With scalar-relativistic r2SCAN, we obtain for an isolated pair of neutral Li and Al atoms (lowest electronic state found, classical scattering by the repulsive part of the potential, Li striking Al at rest, by laboratory energy) (remark: not checked against measurements) a stopping cross section due to elastic nuclear collisions at 126 eV of 54.6 eV Å², a stopping cross section due to elastic nuclear collisions at 377 eV of 76.9 eV Å², a stopping cross section due to elastic nuclear collisions at 1257 eV of 82.5 eV Å² and a stopping cross section due to elastic nuclear collisions at 3772 eV of 74.6 eV Å².

Calculations on a pair of neutral Ar and La atoms in vacuum (lab energies for Ar on stationary La, classical scattering off the repulsive wall of the lowest electronic state found) with scalar-relativistic r2SCAN (remark: not checked against measurements) yield a stopping cross section due to elastic nuclear collisions at 129 eV of 220 eV Å², a stopping cross section due to elastic nuclear collisions at 386 eV of 388 eV Å², a stopping cross section due to elastic nuclear collisions at 1288 eV of 637 eV Å² and a stopping cross section due to elastic nuclear collisions at 3863 eV of 941 eV Å².

With scalar-relativistic r2SCAN, we obtain for an isolated pair of neutral F and Hf atoms (lowest electronic state found, classical scattering by the repulsive part of the potential, F striking Hf at rest, by laboratory energy) (remark: not checked against measurements) a stopping cross section due to elastic nuclear collisions at 111 eV of 55.5 eV Å², a stopping cross section due to elastic nuclear collisions at 332 eV of 104 eV Å², a stopping cross section due to elastic nuclear collisions at 1106 eV of 184 eV Å² and a stopping cross section due to elastic nuclear collisions at 3319 eV of 272 eV Å².

With scalar-relativistic r2SCAN, we obtain for an isolated pair of neutral Zn and Sn atoms (lowest electronic state found, classical scattering by the repulsive part of the potential, Sn striking Zn at rest, by laboratory energy) (remark: not checked against measurements) a stopping cross section due to elastic nuclear collisions at 282 eV of 571 eV Å², a stopping cross section due to elastic nuclear collisions at 845 eV of 1110 eV Å², a stopping cross section due to elastic nuclear collisions at 2816 eV of 2010 eV Å² and a stopping cross section due to elastic nuclear collisions at 8447 eV of 3190 eV Å².

Calculations on a pair of neutral Hf and Ta atoms in vacuum (lab energies for Hf on stationary Ta, classical scattering off the repulsive wall of the lowest electronic state found) with scalar-relativistic r2SCAN (remark: not checked against measurements) yield a stopping cross section due to elastic nuclear collisions at 199 eV of 495 eV Å², a stopping cross section due to elastic nuclear collisions at 596 eV of 1010 eV Å², a stopping cross section due to elastic nuclear collisions at 1986 eV of 2060 eV Å² and a stopping cross section due to elastic nuclear collisions at 5959 eV of 3690 eV Å².

Calculations on a pair of neutral Ta and Pt atoms in vacuum (lab energies for Ta on stationary Pt, classical scattering off the repulsive wall of the lowest electronic state found) with scalar-relativistic r2SCAN (remark: not checked against measurements) yield a stopping cross section due to elastic nuclear collisions at 193 eV of 500 eV Å², a stopping cross section due to elastic nuclear collisions at 578 eV of 1030 eV Å², a stopping cross section due to elastic nuclear collisions at 1928 eV of 2090 eV Å² and a stopping cross section due to elastic nuclear collisions at 5783 eV of 3720 eV Å².

With scalar-relativistic r2SCAN, we obtain for a pair of neutral He and Zr atoms in vacuum (lab energies for He on stationary Zr, classical scattering off the repulsive wall of the lowest electronic state found) (remark: not checked against measurements) a stopping cross section due to elastic nuclear collisions at 104 eV of 13.9 eV Å², a stopping cross section due to elastic nuclear collisions at 313 eV of 20.6 eV Å², a stopping cross section due to elastic nuclear collisions at 1044 eV of 26.4 eV Å² and a stopping cross section due to elastic nuclear collisions at 3132 eV of 27.1 eV Å².

With scalar-relativistic r2SCAN, we obtain for a pair of neutral Be and V atoms in vacuum (lab energies for V on stationary Be, classical scattering off the repulsive wall of the lowest electronic state found) (remark: not checked against measurements) a stopping cross section due to elastic nuclear collisions at 665 eV of 293 eV Å², a stopping cross section due to elastic nuclear collisions at 1996 eV of 457 eV Å², a stopping cross section due to elastic nuclear collisions at 6653 eV of 615 eV Å² and a stopping cross section due to elastic nuclear collisions at 19958 eV of 703 eV Å².